DFT results

Compound & Space group & Case & Method & Remark & Migration energy E$_{m}$ [eV] \\
\hline
Si$_{2}$Ti & Cmcm & jump of one matrix titanium atom into an adjacent vacant titanium site, 3.57 Å jump with fractional vector 0, 0, 1 & DFT (r2SCAN) & not checked against measurements & 5.74 \\
Si$_{2}$Ta & P6$_{2}$22 & jump of one matrix silicon atom into an adjacent vacant silicon site, 2.55 Å jump with fractional vector 0.32, 0.16, 0.33 & DFT-PBEsol & not checked against measurements & 0.88 \\
Au & Fm$\bar{3}$m & migration of a substitutional Co impurity atom into a neighboring V_Au, 2.92 Å jump with fractional vector 0, 0.5, 0.5 & DFT (r2SCAN) & not checked against measurements & 0.50 \\
Ru & P6$_{3}$/mmc & migration of a substitutional Ag impurity atom into a neighboring V_Ru, 2.64 Å jump with fractional vector 0.33, 0.67, 0.5 & DFT (r2SCAN) & not checked against measurements & 1.38 \\
Al$_{3}$Pt$_{2}$ & P$\bar{3}$m1 & jump of one matrix platinum atom into an adjacent vacant platinum site, 2.98 Å jump with fractional vector 0.33, 0.67, -0.33 & DFT-PBEsol & not checked against measurements & 3.08 \\
Ni3Si & Pm-3m & jump of one host Si atom into a neighboring Si vacancy, 3.46 Å jump with fractional vector 1, 0, 0 & DFT-PBEsol & not checked against measurements; not relaxed in its magnetic state & 3.06 \\
Ta & Im-3m & jump of one solute Mg atom into a neighboring Ta vacancy, 2.86 Å jump with fractional vector 0.5, 0.5, 0.5 & RPBE & not checked against measurements & 0.52 \\
AlAu & P2$_{1}$/m & jump of one matrix gold atom into an adjacent vacant gold site, 2.93 Å jump with fractional vector -0.38, -0.5, -0.01, from the 2e Au site whose nearest neighbor is Al at 2.59 Å to an equivalent one, cell with β = 92° & DFT-PBEsol & not checked against measurements & 0.82 \\
Ag & Fm$\bar{3}$m & migration of a substitutional Mg impurity atom into a neighboring V_Ag, 2.9 Å jump with fractional vector 0, 0.5, 0.5 & DFT-PBEsol & not checked against measurements & 0.44 \\
Mo & Im-3m & jump of one solute Ni atom into a neighboring Mo vacancy, 2.73 Å jump with fractional vector 0.5, 0.5, 0.5 & DFT (r2SCAN) & not checked against measurements & 0.77 \\
Cu & Fm-3m & jump of one solute Nb atom into a neighboring Cu vacancy, 2.53 Å jump with fractional vector 0, 0.5, 0.5 & RPBE & not checked against measurements; may depend on the cell's size & 0.41 \\
SiY & Cmcm & jump of one matrix yttrium atom into an adjacent vacant yttrium site, 3.84 Å jump with fractional vector 0, 0, -1 & RPBE & not checked against measurements & 3.00 \\